sinoite (disilicon dinitride oxide), Sb on the Si site (SbSi), 1/12 substitution by revTPSS (remark: doubtful: it includes the strain energy of another functional's geometry) → ΔE_sub 6.08 eV
AlGaIn2O6 in P-6m2, Hg on the In site (HgIn), 1/6 substitution by DFT-PBE → ΔE_sub 4.69 eV
MoSSe in P-6m2, P on the Se site (PSe) (site 1 of 2), 1/12 substitution by MACE-MPA-0+D3(BJ) (machine-learned potential) → ΔE_sub 1.12 eV
NbPt2Si3 in Pmc2_1, Ta on the Nb site (TaNb), 1/4 substitution by r2SCAN+SOC (remark: doubtful: it includes the strain energy of another functional's geometry) → ΔE_sub 0.29 eV
Ta2O5 (ditantalum pentoxide) in Cmmm, N on the O site (NO) (site 1 of 3), 1/20 substitution by SevenNet-l3i5 (machine-learned potential) → ΔE_sub 5.07 eV
rutile-type ruthenia, Sb on the Ru site (SbRu), 1/8 substitution by SevenNet-0 (machine-learned potential) → ΔE_sub -0.98 eV
TiAl in P-6m2, W substituting for Ti, 1 in 18 by DFT-PBE (remark: doubtful: it includes the strain energy of another functional's geometry) → ΔE_sub 0.22 eV
GeSb2SeTe3 in R3m, As on the Se site (AsSe), (0001) biaxial strain ε∥ = -1.5% (ordered-cell indexing), 1 of 4 sublattice sites by DFT-r2SCAN (remark: doubtful: it includes the strain energy of another functional's geometry) → ΔE_sub 0.53 eV
GeSi3C3Sn in P3m1, Ga substituting for Ge, 1 in 4 by RPBE (remark: doubtful: it includes the strain energy of another functional's geometry) → ΔE_sub -0.07 eV
GaN2Sc in R-3m, Sn on the Ga site (SnGa), 1/7 substitution by MACE-MPA-0 (machine-learned potential) → ΔE_sub 1.84 eV
CaCdGeP2 in P6_3mc, Au on the Cd site (AuCd), 1/6 substitution by MACE-MPA-0 (machine-learned potential) → ΔE_sub 0.44 eV
NbMoSSe3 in P3m1, As substituting for S, 1 in 4 by r2SCAN+D3(BJ) → ΔE_sub 2.18 eV
AlCu in P-6m2, Ge on the Al site (GeAl), 1/18 substitution by DFT-PBE (remark: doubtful) → ΔE_sub 0.82 eV
InAlSb2 in R3m, Hg substituting for In, 1 in 7 by DFT-PBEsol (remark: doubtful) → ΔE_sub 0.61 eV
S3SeSnZr in P3m1, Sb on the Sn site (SbSn), 1/4 substitution by PBE+D3(BJ) → ΔE_sub 0.95 eV
In3Ga3P2As4 in P2, Si substituting for P, 1 in 4 by PBE+D3(BJ) (remark: doubtful: the cell isn't fully relaxed) → ΔE_sub 1.51 eV
NiPdPt2Si4 in Pm, Fe on the Ni site (FeNi), 1/4 substitution by DFT-PBE → ΔE_sub -0.08 eV
N5Sc3Y2 in Immm, C on the N site (CN) (next to 4 Sc and 2 Y), 1/15 substitution by DFT-PBEsol → ΔE_sub 4.20 eV
Ge4Si in R-3m, P on the Si site (PSi), 1/14 substitution by DFT-PBEsol (remark: doubtful) → ΔE_sub 0.39 eV
SrRuO3 in Imma, F substituting for O (5-fold site), 1 in 18 by SevenNet-l3i5 (machine-learned potential) → ΔE_sub -1.07 eV
NNi2Zr4 in Fd-3m, Sn on the Zr site (SnZr) (6-fold site), 1/16 substitution by DFT-r2SCAN → ΔE_sub -0.23 eV
AlAs2Ga in P3m1, Sn on the Al site (SnAl) (site 2 of 2), 1/8 substitution by DFT-PBEsol → ΔE_sub 1.44 eV
PbSeSnTe in R3m, Sb on the Sn site (SbSn), 1/7 substitution by DFT-r2SCAN (remark: doubtful: it includes the strain energy of another functional's geometry) → ΔE_sub 1.00 eV
Mo3Te8Zr in Pm, In on the Mo site (InMo) (site 2 of 3), 1/6 substitution by optB88-vdW (remark: doubtful: it includes the strain energy of another functional's geometry) → ΔE_sub 1.37 eV